Formula, Symmetry, System, Functional, Remark, Computed Kane energy at the minimum direct band gap [eV]
KInO2, "R-3m, #166", "gap: HSE06, wavelength: 589, thickness: 500", DFT (r2SCAN), -, 0.00
KGd(CO3)2, "C2/c, #15", "gap: HSE06, wavelength: 589, thickness: 500", r²SCAN+rVV10, -, 0.02
LiInSi2O6 pyroxene, -, "gap: HSE06, wavelength: 589, thickness: 500", DFT (r2SCAN), -, 1.03
Ruddlesden–Popper Sr3Ti2O7, -, "gap: HSE06, wavelength: 589, thickness: 500", DFT (r2SCAN), -, 0.40
Ag2In2SeS3, "C2, #5", "gap: HSE06, wavelength: 589, thickness: 500", DFT (r2SCAN), -, 1.86
BaGe2O5, "Cmce, #64", "gap: HSE06, wavelength: 589, thickness: 500", DFT (r2SCAN), -, 0.00
Li2CaO2, "P-3m1, #164", "gap: HSE06, wavelength: 589, thickness: 500", DFT (r2SCAN), -, 5.36
Cu2SiS3, Cmc21, "gap: HSE06, wavelength: 589, thickness: 500", DFT (r2SCAN), -, 0.12
Ga7SbSe20, "Cm, #8", "gap: HSE06, wavelength: 589, thickness: 500", DFT (r2SCAN), -, 0.21
CaSiP2, "P4_12_12, #92", "gap: HSE06, wavelength: 589, thickness: 500", DFT (r2SCAN), -, 0.00
Ca2MoO5, "C2, #5", "gap: HSE06, wavelength: 589, thickness: 500", DFT (r2SCAN), -, 0.00
Ni2SiO4, "Fd-3m, #227", "gap: HSE06, wavelength: 589, thickness: 500", r²SCAN+U, -, 0.00
La3Al5O12 garnet, -, "gap: HSE06, wavelength: 589, thickness: 500", DFT (r2SCAN), -, 0.00
Cs2MnF4, "I4/mmm, #139", "gap: HSE06, wavelength: 589, thickness: 500", r²SCAN+U, -, 0.00
Nd2PdO4, Cmce, "gap: HSE06, wavelength: 589, thickness: 500", DFT (r2SCAN), 4f levels left out, 0.00